Simulation summary

DFT-r2SCAN predicts that the (100) surface of rock-salt ZnO (Fm-3m) has a surface energy of 0.85 J m-2.